First-principles data

| formula | symmetry | system | method | result |
|---|---|---|---|---|
| Ti3WSi8 | C222 | Al substituting for Si (next to 9 Si, 4 Ti and 1 W), 1 in 16 | HSE06 | near-Fermi-level density of states (DOS, window half-width ≈ 0.4 eV) 0.234 states/eV per atom |
| intermetallic ZrNbMn2 | #225 | W atom occupying a Nb lattice site (WNb), substituted fraction x = 1/8 | r2SCAN+rVV10 | near-Fermi-level density of states (DOS, window half-width ≈ 0.4 eV) 0.686 states/eV per atom; spin polarisation near the Fermi level -42.70 %; largest on-site spin moment 0.502 μB |